Computed values

formula & space group & case & theory & remark & result \\
\hline
GaNi4Si7 & P-43m, no. 215 & (111) surface plane, without spin polarization & PBEsol & - & surface energy 1.27 J/m2 \\
wurtzite-derived BeCN2 & - & - & HSEsol & - & calculated band gap 6.79 eV \\
Nb2Zr2LiGe2O & P4/nmm, no. 129 & (001) surface plane & PBEsol & - & work function 2.83 eV \\
Ti3Sc3La5O18 & P-1, no. 2 & (1-20) surface plane & r²SCAN & - & surface energy 1.29 J/m2 \\
Ta3Y4C7 & R-3m, no. 166 & - & r²SCAN & - & volume 13.6 Å³/atom \\
Al5Rh3NiO & P-4m2, no. 115 & (001) surface plane & PBEsol & - & work function 8.50 eV \\
Ti14Na3N18 & C2/m, no. 12 & - & r²SCAN & - & magnetic moment 0.00 μB/atom \\
Be19SiS19 & P3, no. 143 & - & r²SCAN & - & formation energy -1.10 eV/atom \\
Ti14V8SiCH3Se42 & P3, no. 143 & - & r2SCAN+rVV10 & the magnetic order is undecided & magnetic moment 0.17 μB/atom \\
ZrAgRbTe2S & P21/m, no. 11 & - & r²SCAN & - & volume 29.7 Å³/atom \\
Cr3Tl2O12 & C2/c, no. 15 & - & r2SCAN+U & - & density 5.91 g/cm³; energy above competing phases 87 meV/atom \\
Ti2Si & Immm, no. 71 & (051) surface plane & r²SCAN & - & work function 4.17 eV \\